DFT results

Q: What does DFT-HSE06 give for RbNaAg$_{4}$Au$_{2}$S$_{4}$ (No. 12)?
A: The mean Rb–neighbor distance (18 nearest neighbors) is 3.977 Å and the mean Na–neighbor distance (18 nearest neighbors) is 3.967 Å.